r2SCAN+U gives AsO₅PuRb (C2/c) a 4s-projected electron count per As site in the occupied bands of 0.5, an occupied As 4s band centre relative to the VBM of -9.05 eV, a 4p-projected electron count per As site in the occupied bands of 1.2, an occupied As 4p band centre relative to the VBM of -5.53 eV, a 2p-projected electron count per O site in the occupied bands of 4.9 and an occupied O 2p band centre relative to the VBM of -3.07 eV.
r2SCAN meta-GGA gives Pd₆ScSn₂ (C2/m) a ρλ along the worst axis of 23.4 ×10⁻¹⁶ Ω m².
HSE06 hybrid DFT predicts that KPtO2 (Cmcm) has a theoretical direct gap E_g^dir of 1.68 eV.
r2SCAN meta-GGA predicts that CeCrOS₂ (C2/m) has an interband ε_2 averaged over 800–2500 nm of 1.9.
r2SCAN meta-GGA gives S₄Ta₂Ti (C2/m) a modulus of the tantalum nuclear quadrupole coupling e²Qq/h of 436 MHz and a highest Ta NQR frequency of 91.1 MHz.
r2SCAN meta-GGA predicts that La6RuZn5 (Immm) has a bulk elastic modulus of 55 GPa.
r2SCAN+rVV10 predicts that Na₄Pa₃ScTe₈ (R-3m) has an occupied Te 5s band centre relative to the VBM of -11.62 eV, a 5p-projected electron count per Te site in the occupied bands of 4.6 and an occupied Te 5p band centre relative to the VBM of -3.25 eV.
r2SCAN meta-GGA predicts that Au₄Pd₇Zr (P-1) has a Drude plasma frequency of 4.31 eV, a Fermi-surface rms average of v_F of 5.66 ×10⁵ m/s, a ρ_0λ product of 16.3 ×10⁻¹⁶ Ω m², a minimum plasma energy ħω_p of 3.56 eV, a largest principal value of ω_p of 5.01 eV and a figure of merit ρλ along the optimal transport axis of 12.5 ×10⁻¹⁶ Ω m².
r2SCAN meta-GGA predicts that Bi₄F₁₃K (I-4) has an effective mass of conduction electrons within the a–b plane of 5.2 m_0 and a m_e*[001] of 0.94 m_0.
HSE06 hybrid DFT predicts that CsF₆FeRb (I-4m2) has a theoretical direct gap E_g^dir of 2.07 eV.
r2SCAN+rVV10 gives NiH₃IO₆·6H₂O (Pc) a 2p-projected electron count per O site in the occupied bands of 5.0 and an occupied O 2p band centre relative to the VBM of -4.19 eV.
r2SCAN+rVV10 gives LaSe2 (P21/c) an elastic tensor component C46 of 1.2 GPa.